HfNbMn2 [Fm-3m], (110) surface, 6.5 Å film
functional: HISS
remark: doubtful
E_vac − E_F: 4.34 eV

NiFe [No. 141], (001) face, t_film = 12.4 Å
functional: r2SCAN
E_vac − E_F: 4.61 eV

Co2CuSn4 [No. 166], (10-11) face, t_film = 10.5 Å
functional: vdW-DF-C09
E_vac − E_F: 4.30 eV

CaPd4Sn2 [No. 140], (101) face, t_film = 8.7 Å
functional: PBEsol
E_vac − E_F: 4.17 eV

TiW2NbO8 [No. 35], (010) face, t_film = 3.4 Å
functional: r2SCAN
E_vac − E_F: 5.07 eV

Ca4SnP [P4/mmm], (101) surface, 4.1 Å film
functional: r2SCAN+SOC
E_vac − E_F: 2.20 eV

Ti4AuAsN2 [No. 187], (11-20) face, t_film = 7.7 Å
functional: PBEsol
E_vac − E_F: 3.75 eV

Ca2PtAu [P4/mmm], (110) surface, 12.4 Å film
functional: HSE06
remark: doubtful
E_vac − E_F: 2.89 eV

ZrRhAs [Pnma], (010) surface, 3.9 Å film
functional: HSE06
E_vac − E_F: 4.09 eV

Mg2Ga [No. 189], (10-10) face, t_film = 20.1 Å
functional: HSE06
E_vac − E_F: 3.87 eV

Ti6In2N [P-3m1], (10-10) surface, 5.1 Å film
functional: r2SCAN
E_vac − E_F: 4.15 eV

TlCuF3 [I4/mcm], (100) surface, 5.9 Å film
functional: r2SCAN
E_vac − E_F: 6.15 eV

Mn2Rh3Ge, (010)-oriented film, slab thickness of about 13 Å, indexed in the ordered cell, Mn atoms nearest the surface replaced with Cr
functional: HSEsol
E_vac − E_F: 4.65 eV

Zr3Cr2N5 [No. 12], (100) face, t_film = 4.4 Å
functional: r2SCAN
remark: doubtful: the cell isn't fully relaxed
E_vac − E_F: 4.01 eV

Ba4Ag2N [P21/m], (010) surface, 11.5 Å film
functional: MS-PBEl
remark: doubtful: the cells may differ in a second way, such as a distortion that only some of them made, so their differences needn't come from the stated change
E_vac − E_F: 2.00 eV

Ti3Pt2PdZn2Al [No. 38], (010) face, t_film = 6.4 Å
functional: r2SCAN
E_vac − E_F: 4.43 eV